Computed values

Compound & Symmetry & Theory & Remark & Total magnetic moment per atom [μ_B/atom] \\
\hline
LiRuAlSi & F-43m & r²SCAN & - & 0.00 \\
BeCl2 & P42/nmc & r2SCAN+rVV10 & - & 0.00 \\
orthorhombic palladium dioxide & Pnnm, orthorhombic & rev-vdW-DF2 & - & 0.00 \\
orthorhombic calcium titanate & Pbcm, orthorhombic & r2SCANh & - & 0.00 \\
rhombohedral Cs$_{2}$Na$_{2}$Se & R-3m, rhombohedral & GGA-PBEsol & - & 0.00 \\
cubic antiperovskite HNa$_{3}$Te & - & r²SCAN & - & 0.00 \\
tetragonal Ga$_{2}$NY$_{4}$ & I4/mmm, tetragonal & r²SCAN & - & 0.00 \\
orthorhombic CaMg$_{2}$Sb$_{2}$ & Fdd2, orthorhombic & r2SCAN+rVV10 & - & 0.00 \\
triclinic Na$_{2}$PbSn$_{4}$Zn & P1, triclinic & r²SCAN & - & 0.00 \\
cubic F$_{6}$NOSb & I2$_{1}$3, cubic & r2SCAN+rVV10 & - & 0.00 \\
cubic HNZr & F-43m, cubic & r²SCAN & - & 0.00 \\
monoclinic Nb$_{3}$O$_{8}$Rb & P2$_{1}$/m, monoclinic & HSE & - & 0.00 \\
orthorhombic CdPrRbS$_{3}$ & Cmcm, orthorhombic & r2SCAN+rVV10 & 4f moments left out & 0.00 \\
orthorhombic Na$_{5}$NiO$_{4}$ & Pbca, orthorhombic & r²SCAN & - & 0.00 \\
orthorhombic AuGaTe$_{2}$ & Ibam, orthorhombic & r²SCAN & - & 0.00 \\
monoclinic Cs$_{2}$HgSiTe$_{6}$Zn$_{2}$ & C2/c, monoclinic & r2SCAN+rVV10 & - & 0.00 \\
trigonal AlAu$_{2}$O$_{4}$Rh & P-3m1, trigonal & r²SCAN & - & 0.00 \\
rhombohedral SSc$_{2}$Se & R3m, rhombohedral & GGA-PBEsol & - & 0.00 \\
trigonal gallium(III) selenide & P3$_{1}$, trigonal & HSE & - & 0.00 \\
Na2FeO4 & Cmcm & r2SCAN+U & - & 0.00 \\
MgBeH4 & I41/amd & r2SCAN+rVV10 & - & 0.00 \\
cubic yttrium arsenide & F-43m, cubic & r²SCAN & - & 0.00 \\
orthorhombic Al$_{2}$Mn$_{3}$Si$_{4}$ & Cmcm, orthorhombic & r²SCAN & - & 0.00 \\
monoclinic Al$_{2}$O$_{5}$V & C2/c, monoclinic & r²SCAN & - & 0.00 \\
ZnPt3O7 & Pnma & r2SCAN+U & - & 0.00 \\
calcite-type aluminum orthoborate & - & r2SCAN+rVV10 & - & 0.00 \\
rhombohedral HfIn$_{7}$O$_{12}$ & R-3, rhombohedral & r²SCAN & - & 0.00 \\
orthorhombic CsGeHgK & Pbcm, orthorhombic & r2SCAN+rVV10 & - & 0.00 \\
rhombohedral germanium dibromide & R-3m, rhombohedral & r²SCAN & - & 0.00 \\
cubic Ta$_{3}$W & Pm-3n, cubic & r²SCAN & - & 0.00 \\
hexagonal Mo$_{3}$N$_{2}$ & P6$_{3}$/mmc, hexagonal & vdW-DF-cx & - & 0.00 \\
orthorhombic BOTi$_{2}$ & Cmcm, orthorhombic & r²SCAN & the magnetic order is undecided & 0.00 \\